{"compound": "zincblende AlN", "system": "Sb_Al defect, 1 out of 27", "method": "PBEsol", "remark": "doubtful", "total spin moment per cell [Bohr magnetons]": 0.444, "largest single-site spin moment (m_max) [Bohr magnetons]": 0.061}
{"compound": "CsRbMgSn", "space_group": "Amm2", "system": "neutral Va_Mg defect, supercell size: 32 atoms", "method": "LDA", "remark": "doubtful: the moment doesn't fit the electron count, so bands are partly filled on this k-mesh", "total spin moment per cell [Bohr magnetons]": 0.591, "largest single-site spin moment (m_max) [Bohr magnetons]": 0.305}